{"compound": "RaTiTeO6", "space_group": "#163", "method": "r²SCAN shifted to the HSE06 gap", "long-wavelength index of refraction": 1.90, "electronic dielectric constant": 3.60, "589 nm refractive index": 1.94, "long-wavelength refractive-index anisotropy": 0.071, "birefringence at 589 nm": 0.081, "Abbe value": 31}
{"compound": "Gd3BiO4Br4", "space_group": "#38", "method": "r²SCAN+rVV10 shifted to the HSE06 gap", "long-wavelength index of refraction": 2.11, "electronic dielectric constant": 4.44, "589 nm refractive index": 2.16, "long-wavelength refractive-index anisotropy": 0.101, "birefringence at 589 nm": 0.109, "Abbe value": 30}
{"compound": "Rb3Bi2ScSe6", "space_group": "#12", "method": "r²SCAN+rVV10 shifted to the HSE06 gap", "long-wavelength index of refraction": 2.78, "electronic dielectric constant": 7.72, "589 nm refractive index": 3.21, "long-wavelength refractive-index anisotropy": 0.341, "birefringence at 589 nm": 0.619, "optical absorption edge at 1 μm⁻¹ (direct transitions only) [eV]": 2.73}
{"compound": "KSb4F13", "space_group": "#87", "method": "r²SCAN+rVV10 shifted to the HSE06 gap", "long-wavelength index of refraction": 1.68, "electronic dielectric constant": 2.81, "589 nm refractive index": 1.70, "long-wavelength refractive-index anisotropy": 0.016, "birefringence at 589 nm": 0.018, "Abbe value": 39}
{"compound": "Rb3B6O10Br", "space_group": "#160", "method": "r²SCAN shifted to the HSE06 gap", "long-wavelength index of refraction": 1.61, "electronic dielectric constant": 2.58, "589 nm refractive index": 1.62, "long-wavelength refractive-index anisotropy": 0.037, "birefringence at 589 nm": 0.039, "Abbe value": 65}
{"compound": "TlPrIn2I6", "space_group": "#146", "method": "r²SCAN+rVV10 shifted to the HSE06 gap", "long-wavelength index of refraction": 2.25, "electronic dielectric constant": 5.05, "589 nm refractive index": 2.42, "long-wavelength refractive-index anisotropy": 0.080, "birefringence at 589 nm": 0.122, "Abbe value": 8.1}
{"compound": "SrHF", "space_group": "#62", "method": "r²SCAN shifted to the HSE06 gap", "long-wavelength index of refraction": 1.61, "electronic dielectric constant": 2.59, "589 nm refractive index": 1.64, "long-wavelength refractive-index anisotropy": 0.020, "birefringence at 589 nm": 0.024, "Abbe value": 35}
{"compound": "Ca3Pm2UAs6", "space_group": "C2/m", "method": "r²SCAN+rVV10 shifted to the HSE06 gap", "long-wavelength index of refraction": 3.57, "electronic dielectric constant": 12.7, "589 nm refractive index": 4.49, "long-wavelength refractive-index anisotropy": 0.237, "birefringence at 589 nm": 1.626, "optical absorption edge at 1 μm⁻¹ (direct transitions only) [eV]": 1.17}
{"compound": "KH2SeI", "space_group": "#51", "method": "r²SCAN+rVV10 shifted to the HSE06 gap", "long-wavelength index of refraction": 1.71, "electronic dielectric constant": 2.93, "589 nm refractive index": 1.75, "long-wavelength refractive-index anisotropy": 0.140, "birefringence at 589 nm": 0.163, "Abbe value": 23}
{"compound": "K2LiVSe4", "space_group": "#70", "method": "r²SCAN+rVV10 shifted to the HSE06 gap", "long-wavelength index of refraction": 2.34, "electronic dielectric constant": 5.48, "589 nm refractive index": 2.87, "long-wavelength refractive-index anisotropy": 0.095, "birefringence at 589 nm": 0.663, "optical absorption edge at 1 μm⁻¹ (direct transitions only) [eV]": 2.12}
{"compound": "C10H13BiCl2O2", "space_group": "#2", "method": "r²SCAN shifted to the HSE06 gap+SOC", "long-wavelength index of refraction": 1.83, "electronic dielectric constant": 3.34, "589 nm refractive index": 1.88, "long-wavelength refractive-index anisotropy": 0.109, "birefringence at 589 nm": 0.116, "Abbe value": 21}
{"compound": "NaCdGaF6", "space_group": "#163", "method": "r²SCAN shifted to the HSE06 gap", "long-wavelength index of refraction": 1.46, "electronic dielectric constant": 2.12, "589 nm refractive index": 1.46, "long-wavelength refractive-index anisotropy": 0.012, "birefringence at 589 nm": 0.012, "Abbe value": 82}
{"compound": "C14H10ClN3O3S", "space_group": "#2", "method": "r²SCAN+rVV10 shifted to the HSE06 gap", "long-wavelength index of refraction": 1.86, "electronic dielectric constant": 3.47, "589 nm refractive index": 1.94, "long-wavelength refractive-index anisotropy": 0.390, "birefringence at 589 nm": 0.473, "Abbe value": 12}
{"compound": "Ca3In2As4", "space_group": "Pnnm", "method": "r²SCAN+rVV10 shifted to the HSE06 gap", "long-wavelength index of refraction": 3.22, "electronic dielectric constant": 10.4, "589 nm refractive index": 3.71, "long-wavelength refractive-index anisotropy": 0.115, "birefringence at 589 nm": 0.315, "optical absorption edge at 1 μm⁻¹ (direct transitions only) [eV]": 1.06}
{"compound": "Sr2MnTe2F2", "space_group": "P-4m2", "method": "r²SCAN shifted to the HSE06 gap", "long-wavelength index of refraction": 2.24, "electronic dielectric constant": 5.02, "589 nm refractive index": 2.39, "long-wavelength refractive-index anisotropy": 0.098, "birefringence at 589 nm": 0.155, "Abbe value": 9.4}
{"compound": "Rb2HgAuI6", "space_group": "#12", "method": "r²SCAN+rVV10 shifted to the HSE06 gap", "long-wavelength index of refraction": 2.88, "electronic dielectric constant": 8.32, "589 nm refractive index": 2.68, "long-wavelength refractive-index anisotropy": 1.404, "birefringence at 589 nm": 0.711, "optical absorption edge at 1 μm⁻¹ (direct transitions only) [eV]": 0.79}
{"compound": "Ba5Al2As6", "space_group": "#55", "method": "r²SCAN+rVV10 shifted to the HSE06 gap", "long-wavelength index of refraction": 3.11, "electronic dielectric constant": 9.65, "589 nm refractive index": 3.43, "long-wavelength refractive-index anisotropy": 0.098, "birefringence at 589 nm": 0.543, "optical absorption edge at 1 μm⁻¹ (direct transitions only) [eV]": 1.27}
{"compound": "MnFe2I6Br2", "space_group": "#147", "method": "r²SCAN+U+rVV10 shifted to the HSE06 gap", "long-wavelength index of refraction": 2.21, "electronic dielectric constant": 4.89, "589 nm refractive index": 2.93, "long-wavelength refractive-index anisotropy": 0.051, "birefringence at 589 nm": 0.406, "optical absorption edge at 1 μm⁻¹ (direct transitions only) [eV]": 2.13}
{"compound": "GaSF", "space_group": "#31", "method": "r²SCAN+rVV10 shifted to the HSE06 gap", "long-wavelength index of refraction": 1.96, "electronic dielectric constant": 3.85, "589 nm refractive index": 2.01, "long-wavelength refractive-index anisotropy": 0.193, "birefringence at 589 nm": 0.218, "Abbe value": 27}
{"compound": "MgVF5", "space_group": "P21/c", "method": "r²SCAN+U shifted to the HSE06 gap", "long-wavelength index of refraction": 1.48, "electronic dielectric constant": 2.18, "589 nm refractive index": 1.49, "long-wavelength refractive-index anisotropy": 0.050, "birefringence at 589 nm": 0.052, "Abbe value": 62}
{"compound": "BaWN3", "space_group": "#1", "method": "r²SCAN shifted to the HSE06 gap", "long-wavelength index of refraction": 2.67, "electronic dielectric constant": 7.15, "589 nm refractive index": 3.07, "long-wavelength refractive-index anisotropy": 0.250, "birefringence at 589 nm": 0.677, "optical absorption edge at 1 μm⁻¹ (direct transitions only) [eV]": 2.18}
{"compound": "Rb2MnSe2S", "space_group": "#2", "method": "r²SCAN+rVV10 shifted to the HSE06 gap", "long-wavelength index of refraction": 2.55, "electronic dielectric constant": 6.49, "589 nm refractive index": 2.25, "long-wavelength refractive-index anisotropy": 0.654, "birefringence at 589 nm": 0.811, "optical absorption edge at 1 μm⁻¹ (direct transitions only) [eV]": 1.04}
{"compound": "TlP2IO8", "space_group": "#12", "method": "r²SCAN shifted to the HSE06 gap+SOC", "long-wavelength index of refraction": 2.00, "electronic dielectric constant": 4.02, "589 nm refractive index": 2.10, "long-wavelength refractive-index anisotropy": 0.121, "birefringence at 589 nm": 0.160, "Abbe value": 12}
{"compound": "K2Ag2HfTe4", "space_group": "#21", "method": "r²SCAN+rVV10 shifted to the HSE06 gap", "long-wavelength index of refraction": 2.52, "electronic dielectric constant": 6.35, "589 nm refractive index": 2.83, "long-wavelength refractive-index anisotropy": 0.072, "birefringence at 589 nm": 0.139, "optical absorption edge at 1 μm⁻¹ (direct transitions only) [eV]": 2.49}